First-principles data

| Crystal | Symmetry | System | Method | Remark | Result |
|---|---|---|---|---|---|
| cluster of 3 palladium atoms on the bare (001) face of C54 TiSi<sub>2</sub> | - | lowest-energy motif found, surface reactions not excluded | r²SCAN+rVV10 | this method missed its lab check; may include a change of the surface itself; it reacts with the surface, and a lower structure may well be missing; this method wrongly makes the bulk metal magnetic; the thin slab distorts; the surface is metastable, as it has a lower form | energy per atom relative to the bulk metal -0.85 eV |
| m-zirconium dioxide | - | aluminum incorporated on the zirconium sublattice, defect charge -1, concentration 1e20 cm⁻³, carrier-phonon scattering not included | HSE06 (partly with r²SCAN force constants) + T-matrix and Boltzmann transport | the same calculation in r2SCAN missed its lab check on dopants that give free carriers; the host's anharmonic force constants fit less well than usual | mean phonon-defect scattering rate from the mass change alone (8 THz) 47 ns⁻¹ |
| HfSiO4 | I41/amd | vanadium (V, which isn't a vacancy) on Hf's site, net spin 2 μB at charge -1 and 3 μB at charge -2 | DD-r²SCAN | - | mass-weighted displacement ΔQ between the charge states (-1/-2) 2.41 amu^½ Å; largest displacement of an atom between the charge states (-1/-2) 0.27 Å |
| amorphous In-Ga oxide (In:Ga = 1:1) | - | O atom (neighbours In at 2.15 Å (which has 5 O), In at 2.15 Å (6 O), In at 2.15 Å (5 O)), defect-free, quenched sample 6 | HSE06 ΔSCF on r²SCAN geometries | not checked against measurements; a learned potential made the glass | core-level O 1s binding-energy shift (relative to its element's mean in the defect-free film) -0.36 eV |
| reaction Zr(CH3O)(MeCp)2(CH3)* → Zr(CH3O)(MeCp)(CH3)* + (MeCp)* on Al-terminated D023-ZrAl3(110) | - | - | RPBE//rev-vdW-DF2 | this method puts whole depositions too far uphill | reaction energy (each species adsorbed separately) -0.54 eV |
| the reaction WCl5* → WCl4* + Cl* on Si-terminated tetragonal WSi2(112) precovered with 4.8 CH3 per nm² | - | 1.24 nm² cell | harmonic transition-state theory on optB88-vdW//rev-vdW-DF2 | the same calculation in rev-vdW-DF2 missed its lab check on clean surfaces' barriers; the surface itself rearranges; the layer rearranges into a higher form than its reference, and a lower one may exist; getting through the layer probably has a higher barrier; may be too fast, as any rise to the separated fragments isn't counted | log10 of the reaction probability per collision from the gas (300 °C, if the layer doesn't block it) -5.0 |
| wurtzite ZnO (10-10) slab model (space group P63mc, 6 cation layers, no substrate) | - | 2×1 lateral cell (34 Å²), no adsorbates, 1 substitutional Mg at Zn sites, dopants in the film centre | one-shot HSE06 on r²SCAN+rVV10 orbitals and geometries | not checked against measurements | solution energy (taking up rock-salt MgO and giving off wurtzite ZnO) 0.147 eV per Mg |
| a-In–Ga–Zn–O with cation ratio In:Ga:Zn = 1:4:1 | - | Ga atom (bonded to 4 O at 1.81 to 1.87 Å) (the 3rd highest in coupling of 3 such), defect-free, melt-quenched sample 6 | HSE06 on r²SCAN geometries | such values missed their lab check; a learned potential made the glass | quadrupole coupling C_Q of ⁷¹Ga -12.9 MHz |
| IrO2 | P42/mnm | Rh on Ir's site | DFT (r2SCAN) | - | Bader charge of Rh 1.60 e; magnetic moment of Rh 0 μB; relaxation volume -0.8 Å³; shortest Rh-O distance 1.98 Å |
| GaN (gallium(III) nitride) | - | cadmium–cadmium complex (Cd<sub>Ga</sub>–Cd<sub>Ga</sub>), charge +1, spin 3/2, about C1 symmetry, nucleus: N with 3 Ga at 1.94 to 1.96 Å and 1 Cd at 2.23 Å, 3.6 Å from the atom with the most spin | r²SCAN on HSE06 geometries | in a test radical the isotropic part was over 25% off the all-electron value | isotropic ¹⁴N hyperfine coupling a 4.64 MHz; axial ¹⁴N hyperfine coupling b (A∥ = a + 2b) 3.16 MHz |
| HfO<sub>2</sub> (hafnia) | Pca2<sub>1</sub> | tantalum–carbon complex (Ta<sub>Hf</sub>–C<sub>O</sub>), charge 0, spin 1/2, on the O site with 3 Hf at a mean 2.10 Å, about C1 symmetry, nucleus: O with 4 Hf at 2.13 to 2.25 Å, 2.83 Å from the atom with the most spin | r²SCAN on HSE06 geometries | this charge is never the stable one; the electron may be partly the host's own; in a test radical the isotropic part was over 25% off the all-electron value | isotropic ¹⁷O hyperfine coupling a -12.2 MHz; axial ¹⁷O hyperfine coupling b (A∥ = a + 2b) -3.83 MHz |
| 3C-SiC | F-43m | Ba on Si's site, charge +2, 4 unpaired electrons | HSE06 (partly with r²SCAN force constants) + T-matrix | not checked against measurements; the defect's scattering is probably a little low; a charged defect's resonance can depend on the cell's size; leaves out scattering by the defect's spin or reorientation | lowest resonant phonon-scattering frequency (sharp or broad, from the scattering phase shifts) 3.0 THz |
| gas-phase dissociation MnEt(CO)4 → MnEt(CO)3 + CO | - | - | PBE0-D3(BJ)//ωB97X-D3(BJ) | not checked against measurements | bond dissociation energy at 0 K 1.52 eV |
| (001)-oriented polar orthorhombic HfO<sub>2</sub> (space group Pca2_1) between short-circuited nitrogen-terminated TiN(111) electrodes | - | monodomain film 8 cation layers thick, rock-salt TiN strained into registry with it, atomically sharp interfaces, cubic fluorite taken as zero polarization, layer count starting next to the electrode that P points away from | r²SCAN+rVV10 | not checked against measurements; an electrode reconstructed | density of states at the Fermi level in cation plane 7 0.00037 per eV per cation; density of states at the Fermi level in cation plane 8 0.0052 per eV per cation |
| Ba<sub>5</sub>Hf<sub>4</sub>O<sub>13</sub> | I4/mmm | - | DD-PBE0 on r²SCAN+rVV10 geometries | - | theoretical band gap 5.63 eV |
| MoSi<sub>2</sub> (molybdenum disilicide) | I4/mmm | Mo randomly substituted for Si, defect concentration 18% on the Si sublattice, 12.2 per 100 sites overall, FM starting configuration, frozen lattice, orientationally averaged | LDA + Kubo-Greenwood on PBEsol geometries | the true value may be far higher, owing to localization; the host has few or slow carriers, so it may be off severalfold; run without spin, though such a defect may be magnetic; a cell changed shape, which a film might not allow; relaxed without spin | residual resistivity of one spin channel alone (spin parallel to the starting moments) 630 μΩ cm; residual resistivity of one spin channel alone (spin antiparallel to the starting moments) 630 μΩ cm |
| gaseous BCl2(hfac)⁻ | - | doublet, anion of: dichloro(hexafluoroacetylacetonato)borane | ωB97X-D3(BJ) | - | zero-point energy 2.000 eV |
| non-crystalline In-Ga oxide of metal composition In:Ga = 2:1 | - | O atom (bonded to 1 In and 2 Ga; 2.56 Å from the defect) at interstitial H (charge -1; as H on metal; nearest metals Ga at 1.6 Å, In at 2.1 Å, Ga at 3.0 Å, Ga at 3.1 Å and Ga at 3.4 Å) | HSE06 on r²SCAN geometries | such values missed their lab check; a learned potential made the glass; usually not the lowest form at this charge | quadrupole coupling C_Q of ¹⁷O 4.80 MHz |
| reaction Rh(hfac)(CO)2* → Rh(CO)2* + hfac* on Rh(111) precovered with 11.4 Al per nm² | - | 1.57 nm² cell, hfac: hexafluoroacetylacetonate | r²SCAN+rVV10//rev-vdW-DF2 | the same calculation in rev-vdW-DF2 missed its lab check on clean surfaces' barriers; the layer has a lower arrangement that the search missed; the surface itself rearranges; the search may have missed a lower arrangement of the layer; the slab's lower magnetic state isn't used; it binds differently on the clean surface | energy of the transition state less that on the clean surface, both relative to the gas -2.18 eV |
| the gas-phase protolysis GaH(CH3)2 + H2 → GaH2(CH3) + CH4 | - | - | CCSD(T)//ωB97X-D3(BJ) | the same calculation in ωB97M-V missed its lab check on activation energies; its basis overbinds saddles with such heavy atoms, so the barrier is probably too low | activation enthalpy at 298 K (from separated reactants, singlet path) 135.1 kJ/mol |
| AlN in the NaCl (B1) structure containing 12.5% lithium and 25% silicon on the metal sites | - | zero external stress, random alloy modelled by one Al<sub>30</sub>Si<sub>12</sub>Li<sub>6</sub>N<sub>48</sub> SQS | r²SCAN+rVV10 | - | volume per cation site 16.04 Å³ |
| OH/NH-terminated β-Si<sub>3</sub>N<sub>4</sub>(0001) (6.0 OH/nm², 6.0 NH/nm²) | - | etch step (*N)2(*NH)SiF + HF(g) → (*N)(*NH)SiF2 + *NH (HF breaking the Si-N back bond (to *N)), periodic slab with a lateral area of 1.50 nm² | HSE06-D3(BJ)//r²SCAN+rVV10 with a ωB97M-V cluster correction | r2SCAN+rVV10 missed its lab check on barriers; a higher saddle may lie on the way; the saddle may be that of another motion; the surface is metastable, as it has a lower form | activation barrier (from the adsorbed state) 1.34 eV |
| diamond (carbon) | - | substitutional zirconium impurity, overall spin moment 1 μB when the defect charge is +1, 0 μB when it is 0 | HISS | such values missed their lab check | vertical emission energy if radiative (electron capture at charge +1) 4.96 eV; vertical photoionization energy (electron release from charge 0) 5.56 eV; vertical emission energy if radiative (hole capture at charge 0) 0.46 eV; vertical photoionization energy (hole release from charge +1) 1.05 eV |
| non-crystalline Ga-Zn oxide of metal composition Ga:Zn = 2:1 | - | O atom (bonded to 3 Ga; 3.05 Å from the defect) at interstitial H (charge +1; as a hydroxyl; nearest metals Ga at 2.4 Å, Ga at 2.6 Å, Zn at 2.6 Å, Ga at 2.6 Å and Zn at 3.2 Å) | HSE06 on r²SCAN geometries | such values missed their lab check; a learned potential made the glass | quadrupole coupling C_Q of ¹⁷O 4.45 MHz |